First-principles data

According to r²SCAN+rVV10, a Ge_Sb center in Cs2K2ZnSb2 in R-3m, rhombohedral (1 out of 8) has a substitutional energy of 2.0 eV.

According to HISS, the (100) facet of CsRbPdSe2 in Imm2, orthorhombic (7.6-Å-thick slab) has an E_vac − E_VBM of 2.9 eV.

According to r²SCAN, Ba5Bi2O2 in C2/m has a volume per atom of 35 Å^3/atom.

At the HSE06 level, the (11-20) surface of NaBeSb in P63/mmc (8.3 Å film) shows a calculated Eg^dir of 1.860 eV.

At the HSE06 level, RuRhNi2Cu8 in I4/mmm, tetragonal shows a calculated band-gap energy of 0.0 eV.

According to PBEsol, In15GeN12As4 in Fmm2, orthorhombic has an electronic density of states near the Fermi level (within about 0.4 eV) of 0.093 states/eV per atom.

At the MACE-MPA-0 (machine-learned potential) level, GeCr2VSeS5 in P1, triclinic shows a formation energy of -0.5 eV per atom.

According to PBEsol, Ca substituting for Hf in Hf2Ge in I4/mcm (1 in 16) has a substitutional energy of 2.0 eV.

According to HSE06+D3(BJ), an isolated sheet of Mo2VSe5Te in Cm, monoclinic (1 ML) has a net spin moment of 0.1 μB/atom.

According to mTASK, a neutral H_i center in Y2ZrPd9 in P4/mmm, tetragonal (periodic cell with 24 atoms) has an electronic density of states near the Fermi level (within about 0.4 eV) of 0.194 states/eV per atom.

According to r²SCAN, a P_S center in CoAl2S4 in I41/amd, tetragonal (1 out of 16) (remark: not the ground state) has a unit-cell edge length a of 7.034 angstrom, a c of 10.01 angstrom, an average bond length at the dopant site (4 nearest neighbors) of 2.398 angstrom and a volume change per atom of -0.029 %.

According to PBEsol, the (100) facet of Na2ZnPH in P21/m, monoclinic (17.9-Å-thick slab) has an E_vac − E_VBM of 2.2 eV.

At the LDA level, a (111)-oriented slab of MoO2 (≈8 Å thick, O → Se substitution at the outermost O sites) (remark: doubtful) shows a vacuum work function of 5.1 eV.

According to r²SCAN, the (001) facet of Sr5Zn2 in C2/c, monoclinic (8.1-Å-thick slab) has an average nearest-neighbour interatomic distance of 3.200 angstrom, a film thickness t from the outermost nuclear positions of 6.714 angstrom and a minimum interatomic distance of 3.078 angstrom.

At the r²SCAN level, an Al_Si center (site 4 of 7) in GeSi7C7Sn in P3m1, trigonal (1 out of 21) shows a substitutional energy of -1.7 eV.

According to SevenNet-0+D3(BJ) (machine-learned potential), Te2O3ClF in P1, triclinic has an elastic Debye temperature θD of 190.4 K.

At the MACE-MPA-0 (machine-learned potential) level, the (001) facet of AuAg in Imma, orthorhombic (10.1-Å-thick slab) shows an E_surf of 0.8 J m-2.

According to HSE06, a Sr_Ba center in BaMgAg2In2 in C2/m, monoclinic (1 out of 4) has an electronic density of states near the Fermi level (within about 0.4 eV) of 0.418 states/eV per atom.

At the rev-vdW-DF2 level, Zn substituting for Sn in 1T-SnSe2 in P-3m1 (1 in 9) shows a calculated energy separation between the highest filled and lowest empty states of 0.000 eV.

At the HISS+SOC level, a Pt_Sn center in SrSnO3 in Imma, orthorhombic (1 out of 6) shows a calculated maximum gap around the Fermi energy of 4.371 eV and a calculated energy separation between the highest filled and lowest empty states of 4.371 eV. Experiment gives undoped SrSnO3 (Pnma) a band gap of 4.0 eV (approximate value).

At the SCAN+rVV10 level, a neutral Li interstitial in PtInF6 in P-1 (32-atom cell, from the pure elements) (remark: doubtful: it includes the strain energy of another functional's geometry) shows an energy of formation of -3.7 eV.

At the optB88-vdW+U level, a neutral Cu_i center in RbCrSe2 in R3m, rhombohedral (periodic cell with 28 atoms) shows a calculated maximum gap around the Fermi energy of 0.611 eV and a calculated energy separation between the highest filled and lowest empty states of 0.025 eV.

According to MACE-MPA-0 (machine-learned potential), the (11-20) surface of layered LiRhO2 in R-3m (6.1 Å film) has an E_surf of 1.5 J m-2.

At the vdW-DF level, YTaAl in P4/nmm, tetragonal (remark: doubtful: it includes the strain energy of another functional's geometry) shows a formation energy of -0.2 eV per atom.

At the HISS level, a neutral Pt-on-Au antisite in Sr3Pt7Au2 in C2/m (36-atom cell) shows an electronic density of states near the Fermi level (within about 0.4 eV) of 0.403 states/eV per atom.

According to r²SCAN, Ti4Ru3Cu in Pmmm has an electronic density of states near the Fermi level (within about 0.4 eV) of 0.581 states/eV per atom.

According to PBE0, Cs2MgPb in Cmcm has a calculated maximum gap around the Fermi energy of 1.128 eV and a calculated energy separation between the highest filled and lowest empty states of 1.128 eV.

According to MS0, the (10-10) facet of Y3Ir2AgIn3 in P-62m, hexagonal (19.7-Å-thick slab) has a vacuum work function of 3.4 eV.

At the LDA level, PtPdSe4 in C2/m, monoclinic shows an electronic density of states near the Fermi level (within about 0.2 eV) of 0.372 states/eV per atom.

At the HISS level, the (110) surface of Sc5Ag4Zn in P4/mmm (7.2 Å film) shows a calculated band-gap energy of 0.0 eV.

According to MACE-MPA-0 (machine-learned potential), V9Te2Se6 in P1, triclinic has a transverse acoustic velocity vT in polycrystalline form of 2.273 km s⁻¹ and an elastic Debye temperature θD of 285.2 K.

According to r²SCAN, the (110) facet of TiRu3RhAl3 in P4mm, tetragonal (8.5-Å-thick slab) has a vacuum work function of 4.6 eV.